1. trigonal MgHg₅Se₂Te₄ (P3m1): PBEsol shear modulus (Hill average) 12.71 GPa, Young's modulus (Hill average) 34.71 GPa, elastic constant C11 61.23 GPa, elastic constant C12 37.51 GPa, elastic constant C13 29.47 GPa, elastic constant C33 71.57 GPa
2. W3Mo4 (I4/mmm): EAM (force field) shear modulus (Hill average) 136.1 GPa, Young's modulus (Hill average) 353.9 GPa, elastic constant C11 487.4 GPa, elastic constant C12 196.7 GPa, elastic constant C13 198.6 GPa, elastic constant C33 491.8 GPa
3. tetragonal sodium mercury gallium sulfide (NaHg₂GaS₄) (I-42m), in the AgHg₂GaS₄ lattice: PET-MAD-S 1.6 (machine-learned potential) shear modulus (Hill average) 11.52 GPa, Young's modulus (Hill average) 32.43 GPa, elastic constant C11 69.46 GPa, elastic constant C12 57.54 GPa, elastic constant C13 52.30 GPa, elastic constant C33 62.29 GPa
4. rhombohedral manganese aluminum tin oxide (MnAl₂SnO₆) (R3): rigid-ion Morse (force field) shear modulus (Hill average) 88.89 GPa, Young's modulus (Hill average) 229.0 GPa, elastic constant C11 356.8 GPa, elastic constant C12 147.6 GPa, elastic constant C13 92.57 GPa, elastic constant C33 272.4 GPa